Calculated properties

LiFeF4 in No. 109, element: Fe
functional: r2SCAN+U+V (U and V by linear response)
r2SCAN+U+V band gap: 4.77 eV

Li2Mn3O2F4 in No. 115, element: Mn
functional: r2SCAN+U+V (U and V by linear response)
r2SCAN+U+V band gap: 2.51 eV

Rb2TcF6 in No. 164, element: Tc
functional: r2SCAN+U+V (U and V by linear response)
r2SCAN+U+V band gap: 5.01 eV

Cs2CoPdF6 in No. 123, element: Pd
functional: r2SCAN+U+V (U and V by linear response)
r2SCAN+U+V band gap: 4.46 eV

cesium nickel tribromide in No. 194, element: Ni
functional: r2SCAN+U+V (U and V by linear response)
r2SCAN+U+V band gap: 3.32 eV

SrOs2O6 in No. 155, element: Os
functional: r2SCAN+U+V (U and V by linear response)
r2SCAN+U+V band gap: 2.14 eV

Ba2MnIF5 in Immm, element: Mn
functional: r2SCAN+U+V (U and V by linear response)
r2SCAN+U+V band gap: 5.12 eV